Computed values

* diamond cubic Si, F_i, defect charge -1, local symmetry Td: RPBE at r2SCAN's lattice (remark: may depend on the cell's size and k-points) ⟨d(F–Si)⟩ over 4 Si neighbors of the defect F 2.339 angstrom